Computed values

bare Ir(111), C atom (in C6H14NSi; bonded to H, N and 2 C; one of 2 alike) of reacted SiH3(NiPr2) (split into C6H14NSi (on Ir) and 3 × H (on Ir)), coverage 0.98 per nm²
functional: RPBE ΔSCF on r2SCAN+rVV10 geometries
remark: not checked against measurements; other products may be lower; the hole is probably overscreened in this small cell; a charge-transfer final state, so the main line may lie higher
core-level C 1s binding-energy shift (relative to C bonded to H, N and 2 C in gaseous SiH3(NiPr2), after adding the adsorbate-free surface's work function): -0.04 eV

the reaction SiHCl3* → SiHCl2* + Cl* on Ni/Si-terminated NiSi(111) precovered with 1.7 CH2CHCH2 per nm², 1.16 nm² cell
functional: RPBE//rev-vdW-DF2
remark: the saddle is mainly another motion than the bond's breaking
ETS − E(separately adsorbed products): 1.90 eV
transition-state destabilisation relative to the clean surface, both energies referenced to the gas (positive = less stable): -0.22 eV

4H-SiC (P63mc), B on C's site next to B on Si's site, 4H polytype, charge 0, on the C site with 4 Si at 1.89 Å and the Si site with 4 C at 1.89 to 1.90 Å
functional: r2SCAN meta-GGA
remark: such values missed their lab check
initial-state C 1s core-level binding energy shift relative to the pristine crystal, averaged over 2 atoms at 2.2 Å from the defect center (lower value of 2 inequivalent site types at that distance): 0.33 eV
C 1s BE(defective) − BE(pristine), initial state only, single atom, higher-valued of 2 kinds of site at 2.2 Å from the defect centre: 0.40 eV
ΔEB(Si 2p) relative to the perfect crystal (initial state, mean of 3 atoms 2.5 Å from the defect centre): -0.58 eV
initial-state Si 2p core-level binding energy shift relative to the pristine crystal for an atom 2.9 Å from the defect center: 0.22 eV
initial-state Si 2p core-level binding energy shift relative to the pristine crystal for an atom 3.1 Å from the defect center: 0.03 eV
ΔEB(Si 2p) relative to the perfect crystal (initial state, mean of 2 atoms 3.6 Å from the defect centre): 0.01 eV

monoclinic ZrO2 (No. 14), substitutional Ge impurity at the Zr site complexed with a substitutional Hf impurity at the Zr site, charge +1, spin 1/2, about C1 symmetry, nucleus: Zr with 7 O at 2.03 to 2.22 Å, 2.22 Å from the atom with the most spin
functional: r2SCAN on HSE06 geometries
remark: the isotropic part is numerically unsure by about 3 MHz; the isotropic part lacks core polarization; in a test radical the isotropic part was over 25% off the all-electron value
⁹¹Zr Fermi contact term A_iso: 8.63 MHz